Computed values

RPBE//rev-vdW-DF2 gives the reaction Ru(cymene)(tmm)* → Ru(cyclo[C(C(CH3)2)CHCHC(CH3)CHCH])(tmm)* + H* on Ru(0001) (cymene: p-cymene, tmm: trimethylenemethane) a transition-state energy relative to the gas-phase reactant of 1.41 eV. rev-vdW-DF2 gives the reaction Si2H6* → SiH3SiH2* + H* on Mo(110) precovered with 7.1 F per nm² (1.12 nm² cell) (remark: this method missed its lab check on clean surfaces' barriers; the barrier may be far too high, as the path may not begin at the reactant's lowest pose; the layer rearranges into a higher form than its reference, and a lower one may exist) a transition-state energy relative to the gas-phase reactant of -2.05 eV.